| Formula | Symmetry | Case | Method | Remark | ΔE_sub [eV] |
|---|---|---|---|---|---|
| AgCuZnSnTe4 | I-4 | Au substituting for Zn, 1 in 5 | DFT (r2SCAN) | - | 1.0 |
| Hf4GaSnN2 | P-6m2 | Ta substituting for Hf (site 2 of 2), 1 in 16 | optPBE-vdW | - | 1.1 |
| A15 Nb₃Rh | - | Mo_Nb defect, 1 in 24 | DFT (r2SCAN) | - | 0.5 |
| Sc3ZnAl2 | P4/mmm | Ga substituting for Zn, 1 in 4 | DFT (PBEsol) | doubtful | -0.5 |
| Zr3SSe3Te2 | P3m1 | Nb substituting for Zr (site 3 of 3), 1 in 12 | rev-vdW-DF2 | doubtful: it includes the strain energy of another functional's geometry | 2.3 |
| BiS₂ | C2/m, monoclinic | Sb_Bi defect (site 1 of 2), 1 in 12 | PET-OMAD-S+D3(BJ) (machine-learned potential) | - | 0.4 |
| sphalerite-type CdTe | - | Pb_Cd defect, 1 in 16 | DFT (r2SCAN) | - | 0.8 |
| MnPt2Ag | P2/m | Cu substituting for Pt, 1 in 16 | DFT (PBEsol) | - | 0.5 |
| FeAl3Si2 | Pbcn | As substituting for Si, 1 in 8 | hybrid DFT (HSE06) | - | -0.1 |
| Ga2Al | P4/mmm | Cd substituting for Ga, 1 in 36 | DFT (PBEsol) | - | 0.2 |
| MnCN₂ | R3̄m, rhombohedral | S_N defect, 1 in 16 | hybrid DFT (HSE06) | doubtful: it includes the strain energy of another functional's geometry | 3.6 |
| reidite (ZrSiO4) | I41/a | H substituting for O, 1 in 16 | hybrid DFT (HSE06) | - | 6.1 |
| Ni₂AuCuSn₄ | P3̄m1, trigonal | Bi_Sn defect (next to 3 Cu and 3 Ni), 1 in 16 | PET-MAD-S 1.6 (machine-learned potential) | - | 0.3 |
| In₃GaNAs₃ | P1, triclinic | Si_Ga defect, 1 in 4 | DFT (PBEsol) | - | 0.2 |
| rhombohedral KNbO₃ | R3m, rhombohedral | Pb_K defect, 1 in 7 | rev-vdW-DF2 | doubtful | 2.3 |
| pyrite-type PdN2 | Pa-3 | Co substituting for Pd, 1 in 16 | MACE-MPA-0 (machine-learned potential) | - | 0.0 |
| NaAgF₆ | R3̄, rhombohedral | Mg_Na defect, 1 in 4 | PET-OMat-S (machine-learned potential) | - | -3.6 |
| Fe₂AlGe | Fm3̄m, cubic | Si_Ge defect, 1 in 8 | DFT (r2SCAN) | - | -1.1 |
| RuAl₂ | I4/mmm, tetragonal | Mg_Ru defect, 1 in 9 | PET-OMat-S+D3(BJ) (machine-learned potential) | - | 3.1 |
| ilmenite LiNbO₃ | - | substitutional vanadium impurity at the niobium site, 1 in 8 | AM05 | doubtful: it includes the strain energy of another functional's geometry | 1.1 |
| WRh₃ | P6₃/mmc, hexagonal | Mg_W defect, 1 in 6 | DFT (r2SCAN) | - | -0.3 |
| YAu₄Zn₃ | R3̄m, rhombohedral | Sc_Y defect, 1 in 4 | MACE-MPA-0 (machine-learned potential) | - | 0.4 |
| Li₂ThAs₂ | P3̄m1, trigonal | Te_As defect, 1 in 18 | DFT (r2SCAN) | doubtful | 0.2 |
| HfWRuC | P6̄m2, hexagonal | Cr_W defect, 1 in 8 | hybrid DFT (HSE06) | - | 1.7 |